RhCdRbCl6 (space group P312) | r²SCAN+rVV10 shifted to the HSE06 gap | direct optical absorption onset E_onset at 1 μm⁻¹: 3.71 eV | theoretical absorption onset relative to the band gap: 0.06 eV | direct optical absorption onset E_onset at 10 μm⁻¹: 3.84 eV | α_dir(589 nm): 0.00 per μm | ideal PCE at 0.5 μm absorber thickness (direct transitions only): 0.5 %
CsRb2TlCl6 (space group R-3) | r²SCAN+rVV10 shifted to the HSE06 gap | ordinary refractive index at 589 nm: 1.71 | refractive index n in the crystallographic c direction at λ = 589 nm: 1.70